Calculated properties

| crystal | symmetry | theory | result |
|---|---|---|---|
| Mg2ZnTeS2 | Cmc2_1, No. 36 | DFT (r2SCAN) | theoretical density 3.43 g/cm^3; energy relative to competing phases 78 meV atom⁻¹; energy of cohesion 3.41 eV/atom |
| Ag3Zn2Al | P2_1/m, No. 11 | DFT (r2SCAN) | magnetic moment per atom 0.00 μB/atom |
| Ba24ThZr2RuO32 | P4/mmm, No. 123 | DFT (r2SCAN) | average volume per atom 21.1 Å^3/atom |
| BaMgO2 | P3_121, No. 152 | hybrid DFT (HSE06) | calculated smallest direct band-gap energy Eg,dir 4.86 eV |